Computed values

compound & space group & system & method & remark & result \\
\hline
BiInSb2Te6 & Cm & sheet, 1 layer & PBE+D3(BJ) & - & mean nearest-neighbour (NN) spacing 2.997 angstrom; vertical height h between the lowest and highest atoms 7.416 angstrom; cell parameter a 4.276 angstrom; b 7.374 angstrom \\
hafnon (HfSiO$_{4}$) & - & (110)-oriented surface, 9.3 Å slab & DFT (PBEsol) & - & mean nearest-neighbour (NN) spacing 1.726 angstrom; slab thickness between the outermost nuclei 8.892 angstrom; minimum atomic pair distance r$_{min}$ 1.632 angstrom \\
CuPt-ordered InP$_{0.5}$As$_{0.5}$ & - & (11-20)-oriented surface, 4.2 Å slab & DFT (PBEsol) & - & mean nearest-neighbour (NN) spacing 2.518 angstrom; slab thickness between the outermost nuclei 2.798 angstrom; minimum atomic pair distance r$_{min}$ 2.484 angstrom \\
InGaAsSb & P3m1 & (11-20) surface, 6.6 Å film & DFT (PBE) & - & mean nearest-neighbour (NN) spacing 2.600 angstrom; slab thickness between the outermost nuclei 5.198 angstrom; minimum atomic pair distance r$_{min}$ 2.482 angstrom \\
GaAs & - & thin film exposing the (110) face, ≈10 Å thick, As → P substitution at the outermost As sites & DFT (PBEsol) & - & mean nearest-neighbour (NN) spacing 2.399 angstrom; vertical height h between the lowest and highest atoms 8.156 angstrom; nearest-neighbour separation between a substitutional atom and the host film 2.364 angstrom \\
ordered Bi$_{2}$Se$_{2.5}$Te$_{0.5}$ & No. 12 & ultrathin sheet, 1L & PBE+D3(BJ) & - & mean nearest-neighbour (NN) spacing 2.913 angstrom; vertical height h between the lowest and highest atoms 7.315 angstrom; cell parameter a 4.158 angstrom; b 7.196 angstrom \\
PdNi & No. 59 & (001)-oriented surface, 5.4 Å slab & DFT (PBE) & - & mean nearest-neighbour (NN) spacing 2.516 angstrom; slab thickness between the outermost nuclei 3.831 angstrom; minimum atomic pair distance r$_{min}$ 2.516 angstrom \\
L10 PtZn & - & (110)-oriented surface, 10.2 Å slab & DFT (PBE) & - & mean nearest-neighbour (NN) spacing 2.665 angstrom; slab thickness between the outermost nuclei 8.319 angstrom; minimum atomic pair distance r$_{min}$ 2.622 angstrom \\
CoNiAl$_{2}$ & No. 4 & (001)-oriented surface, 13.7 Å slab & DFT (PBEsol) & - & mean nearest-neighbour (NN) spacing 2.369 angstrom; slab thickness between the outermost nuclei 12.91 angstrom; minimum atomic pair distance r$_{min}$ 2.316 angstrom \\
ordered As$_{2}$Se$_{0.5}$S$_{2.5}$ & - & ultrathin sheet & DFT (PBEsol) & - & mean nearest-neighbour (NN) spacing 2.280 angstrom; vertical height h between the lowest and highest atoms 2.682 angstrom; cell parameter a 4.121 angstrom; b 11.56 angstrom; mean Se–neighbor distance (2 nearest neighbors) 2.458 angstrom; mean S–neighbor distance (2 nearest neighbors) 2.286 angstrom \\
Hf & No. 191 & (0001)-oriented surface, 10.1 Å slab & DFT-LDA & - & mean nearest-neighbour (NN) spacing 2.821 angstrom; slab thickness between the outermost nuclei 8.711 angstrom; minimum atomic pair distance r$_{min}$ 2.806 angstrom \\
rock-salt CaSe & - & (001)-oriented surface, 5.9 Å slab & DFT (PBEsol) & - & mean nearest-neighbour (NN) spacing 2.888 angstrom; slab thickness between the outermost nuclei 3.080 angstrom; minimum atomic pair distance r$_{min}$ 2.888 angstrom \\
SnGeSeTe & No. 8 & (010)-oriented surface, 8.4 Å slab & DFT (PBEsol) & - & mean nearest-neighbour (NN) spacing 2.697 angstrom; slab thickness between the outermost nuclei 6.650 angstrom; minimum atomic pair distance r$_{min}$ 2.565 angstrom \\
AlAs & - & thin film exposing the (110) face, ≈10 Å thick, As → P substitution at the outermost As sites & DFT (PBE) & - & mean nearest-neighbour (NN) spacing 2.413 angstrom; vertical height h between the lowest and highest atoms 8.239 angstrom; nearest-neighbour separation between a substitutional atom and the host film 2.372 angstrom \\
ordered Ta$_{0.5}$Nb$_{0.5}$P$_{2}$ & No. 8 & (010)-oriented surface, 9.7 Å slab & DFT (PBEsol) & - & mean nearest-neighbour (NN) spacing 2.400 angstrom; slab thickness between the outermost nuclei 8.182 angstrom; minimum atomic pair distance r$_{min}$ 2.173 angstrom \\
MgIn5 & - & (10-10) film, about 10 Å thick ({11-20} on the underlying hexagonal axes), with Al for the outermost In & DFT (PBE) & - & mean nearest-neighbour (NN) spacing 2.830 angstrom; vertical height h between the lowest and highest atoms 6.944 angstrom; nearest-neighbour separation between a substitutional atom and the host film 2.782 angstrom \\
ordered Cd$_{0.5}$Hg$_{0.5}$Se & No. 156 & (11-20)-oriented surface, 8.7 Å slab & DFT (PBEsol) & - & mean nearest-neighbour (NN) spacing 2.592 angstrom; slab thickness between the outermost nuclei 6.892 angstrom; minimum atomic pair distance r$_{min}$ 2.566 angstrom \\
Fe$_{2}$Co & - & thin film exposing the (010) face, t$_{film}$ ≈ 8 Å, surface ∥ parent {110}_cubic, outermost Fe → Al & DFT (PBEsol) & - & mean nearest-neighbour (NN) spacing 2.359 angstrom; vertical height h between the lowest and highest atoms 6.341 angstrom; nearest-neighbour separation between a substitutional atom and the host film 2.331 angstrom \\
Ag$_{2}$CuSn & No. 6 & (010)-oriented surface, 20.6 Å slab & DFT (PBEsol) & - & mean nearest-neighbour (NN) spacing 2.745 angstrom; slab thickness between the outermost nuclei 18.70 angstrom; minimum atomic pair distance r$_{min}$ 2.632 angstrom \\
In3P2As & P3m1 & (11-20) surface, 4.2 Å film & r2SCAN meta-GGA & - & mean nearest-neighbour (NN) spacing 2.508 angstrom; slab thickness between the outermost nuclei 2.812 angstrom; minimum atomic pair distance r$_{min}$ 2.485 angstrom \\
inverse Heusler Mn$_{2}$RuSi & - & (110)-oriented surface, 4.0 Å slab & DFT (PBEsol) & doubtful & mean nearest-neighbour (NN) spacing 2.443 angstrom; minimum atomic pair distance r$_{min}$ 2.423 angstrom \\
Ni$_{3}$Cl$_{5}$Br & No. 8 & ultrathin sheet, 1L & rev-vdW-DF2 & - & mean nearest-neighbour (NN) spacing 2.397 angstrom; vertical height h between the lowest and highest atoms 2.841 angstrom; cell parameter a 3.478 angstrom; b 18.05 angstrom \\
RbPbI$_{3}$ & No. 62 & (010)-oriented surface, 9.5 Å slab & DFT (PBEsol) & - & mean nearest-neighbour (NN) spacing 3.154 angstrom; slab thickness between the outermost nuclei 7.477 angstrom; minimum atomic pair distance r$_{min}$ 2.997 angstrom \\
MgSc$_{2}$Ga$_{2}$ & No. 127 & (100)-oriented surface, 7.2 Å slab & DFT (PBEsol) & - & mean nearest-neighbour (NN) spacing 2.763 angstrom; slab thickness between the outermost nuclei 5.930 angstrom; minimum atomic pair distance r$_{min}$ 2.713 angstrom \\
ordered Sb$_{2}$Se$_{1.5}$Te$_{1.5}$ & No. 12 & (010)-oriented surface, 8.3 Å slab & DFT (PBEsol) & - & mean nearest-neighbour (NN) spacing 2.676 angstrom; slab thickness between the outermost nuclei 8.229 angstrom; minimum atomic pair distance r$_{min}$ 2.560 angstrom \\
Zn5SSe4 & I-4m2 & (100) surface, 4.0 Å film & DFT (PBEsol) & - & mean nearest-neighbour (NN) spacing 2.331 angstrom; slab thickness between the outermost nuclei 2.690 angstrom; minimum atomic pair distance r$_{min}$ 2.233 angstrom \\
RhSn & P213 & (001) surface, 5.1 Å film & DFT (PBEsol) & - & mean nearest-neighbour (NN) spacing 2.626 angstrom; slab thickness between the outermost nuclei 3.461 angstrom; minimum atomic pair distance r$_{min}$ 2.588 angstrom \\
TaSeTe & No. 160 & ultrathin sheet, 3-layer slab & PBE+D3(BJ) & - & mean nearest-neighbour (NN) spacing 2.661 angstrom; vertical height h between the lowest and highest atoms 16.59 angstrom; mean interlayer d-spacing 6.536 angstrom \\
ordered HgS$_{0.5}$Se$_{0.5}$ & No. 8 & (010)-oriented surface, 4.3 Å slab & DFT (PBEsol) & - & mean nearest-neighbour (NN) spacing 2.478 angstrom; slab thickness between the outermost nuclei 2.911 angstrom; minimum atomic pair distance r$_{min}$ 2.434 angstrom \\
Pb$_{4}$SO$_{3}$ & - & ultrathin sheet & DFT (PBE) & - & mean nearest-neighbour (NN) spacing 2.405 angstrom; vertical height h between the lowest and highest atoms 2.442 angstrom; mean O–neighbor distance (4 nearest neighbors) 2.434 angstrom; mean S–neighbor distance (4 nearest neighbors) 2.650 angstrom \\
Ta$_{2}$VCN$_{2}$ & No. 38 & (010)-oriented surface, 18.1 Å slab & DFT (PBE) & - & mean nearest-neighbour (NN) spacing 1.994 angstrom; slab thickness between the outermost nuclei 16.84 angstrom; minimum atomic pair distance r$_{min}$ 1.878 angstrom \\
SnGe$_{4}$STe$_{4}$ & No. 160 & (11-20)-oriented surface, 4.2 Å slab & DFT (PBEsol) & - & mean nearest-neighbour (NN) spacing 2.667 angstrom; slab thickness between the outermost nuclei 2.353 angstrom; minimum atomic pair distance r$_{min}$ 2.391 angstrom \\